First-principles data

[PBEsol ΔSCF on r2SCAN geometries] m-HfO2(010) with TiN(001) top and bottom electrodes, N atom (bonded to 6 Ti at 2.02 to 2.16 Å; 3.4 Å from the defect's centre; 2.1 Å into the electrode from the electrode's outer plane) at interstitial H (3.1 Å into the electrode from the electrode's outer plane) in a stack (remark: atoms' shifts narrowly missed their lab check; one small model of the interface; the stack has a lower, rebuilt form): core-level N 1s binding-energy shift (relative to the same atom without the defect) = -0.04 eV, initial-state part of the N 1s shift (relative to the same atom without the defect) = -0.04 eV, final-state (screening) part of the N 1s shift (relative to the same atom without the defect) = 0.00 eV
[ωB97M-V//ωB97X-D3(BJ)] electron-impact dissociative attachment of CuClBr gas forming CuBr and Cl⁻ (remark: not checked against measurements; the double hybrid and the other functionals disagree): thermochemical threshold energy at 0 K = -1.06 eV